[r2SCAN] TiSi2-type RuAl2, Ga_Ru center, on 1 of 8 sublattice sites: unit-cell edge length a = 4.685 angstrom, b-axis lattice constant = 8.024 angstrom, lattice parameter c = 8.965 angstrom, ⟨d⟩ from the doped site to its 10 NNs = 2.696 angstrom, relative change in volume per atom = 2.167 %
[r2SCAN] tetragonal Cd7Se6Te (#119): unit-cell edge length a = 4.389 angstrom, lattice parameter c = 43.17 angstrom
[r2SCAN] tetragonal Ba3Nb2S7 (#139): unit-cell edge length a = 4.845 angstrom, lattice parameter c = 25.51 angstrom
[r2SCAN] Rb2PdF2Cl2 (Cmmm): unit-cell edge length a = 8.192 angstrom, b-axis lattice constant = 10.63 angstrom, lattice parameter c = 3.957 angstrom